| formula | case | theory | minimum internuclear distance r_min(Fe–I) [angstrom] | distance between the iron and carbon atoms [angstrom] |
|---|---|---|---|---|
| gaseous FeI2(CO)⁺ | quartet, rearranged, cation of: carbonyldiiodoiron | ωB97X-D3(BJ) | 2.478 | 2.102 |